Calculated properties

We ran RPBE//r²SCAN+rVV10 on the reaction Al(Me2amd)3* + 3 H* (on O) → Al vacancy holding 3 H + Al(Me2amd)3(g) (Me2amd = N,N'-dimethylacetamidinate) at a top Al atom (originally bonded to 3 O) on clean α-Al2O3(0001) (periodic surface cell, 1.37 nm² in area) (remark: not checked against measurements; a state may be metastable) and found that its etch product desorption energy is 0.40 eV.
When the reaction Hf(py)* + 4 F* → Hf vacancy + HfF4(py)(g) (py = pyridine) at a top Hf atom (originally bonded to already come out onto the surface, 6.3 Å from its site, and has 6 F) on fluorinated m-HfO2(-111), F areal density 18.3 × 10¹⁴ cm⁻² (1.31 nm² supercell with the surface rebuilt) is calculated with rev-vdW-DF2//r²SCAN+rVV10 (remark: not checked against measurements; the surface has many rebuilt forms, and lower ones may exist; the surface is metastable, as it has a lower form), the etch product desorption energy is 2.65 eV.